Simulation summary

low quartz SiO2(10-10) with 7.6 vicinal silanols per square nanometre, etch step (*O)3Si(OH) + HF(g) + H2O(g) → (*O)2SiF(OH) + *OH + H2O(g) (HF breaking the Si-O back bond, with H2O as the proton's relay), 1.31 nm² cell | r²SCAN+rVV10 | zero-point correction to the activation barrier (from the adsorbed state): -0.01 eV | zero-point correction to the transition-state energy (relative to the separated reactants): 0.17 eV | zero-point correction to the co-adsorption energy of both molecules before reaction: 0.18 eV | zero-point correction to the reaction energy (from the separated reactants to the separated products): 0.11 eV
Ge(111):H (1 H per top Ge), etch step (*Ge)GeH(OH)2 + HCl(g) → *GeH + GeHCl(OH)2(g) (HCl breaking the last Ge-Ge back bond), 1.25 nm² cell | r²SCAN+rVV10 | zero-point correction to the activation barrier (from the adsorbed state): -0.06 eV | zero-point correction to the transition-state energy (relative to the separated reactants): -0.01 eV | zero-point correction to the adsorption energy before reaction: 0.05 eV | zero-point correction to the reaction energy (from the separated reactants to the separated products): 0.03 eV